Simulation summary

compound	symmetry	system	functional	remark	substitution energy E_sub [eV]
monoclinic Sr₂Rh₂Ga₃	C2/m	Ir-on-Rh substitution (IrRh), 1 in 8	PBEsol	doubtful: the cells may differ in a second way, such as a distortion that only some of them made, so their differences needn't come from the stated change	0.25
tetragonal Ga₂S₂Se	I4₁md	Sn-on-Ga substitution (SnGa), 1 in 12	HSE06	doubtful: it includes the strain energy of another functional's geometry	1.97
TiTa2Nb5C4	P3m1	W substituting for Ti, 1 in 4	HSE06	-	0.27
trigonal Mg₃RhPt₂	P-3m1	Zn-on-Mg substitution (ZnMg) (next to 4 Pt and 4 Rh), 1 in 24	PBEsol	-	0.28
M-YTaO4	C2/c	Mn substituting for Ta, 1 in 4	MS1	doubtful: it includes the strain energy of another functional's geometry	5.24
wurtzite-stannite MgCu₂SiS₄	-	Sb-on-Si substitution (SbSi), 1 in 4	r2SCAN	-	2.72
AlSiCN	P3m1	Bi substituting for Si, 1 in 18	r2SCAN+D3(BJ)-ATM	doubtful: it includes the strain energy of another functional's geometry	7.25
tetragonal Y₂CuGa	P4/mmm	Sn-on-Ga substitution (SnGa), 1 in 8	PET-OMAD-S (machine-learned potential)	-	-0.20
orthorhombic In₄Al₃As₇	Imm2	S-on-As substitution (SAs) (next to 3 Al and 1 In), 1 in 14	r2SCAN+D3(BJ)+SOC	doubtful: it includes the strain energy of another functional's geometry	0.24
tetragonal VCoPt₂	P4/mmm	Fe-on-Co substitution (Fe_Co), 1 in 8	PBEsol	doubtful	-0.75
tetragonal Rb₂PtBr₂I₄	I4/mmm	Cl-on-Br substitution (ClBr), 1 in 8	r2SCAN	-	-0.20
tetragonal YSi₂	-	Nb-on-Si substitution (NbSi), 1 in 20	r2SCAN+SOC	doubtful: it includes the strain energy of another functional's geometry	0.72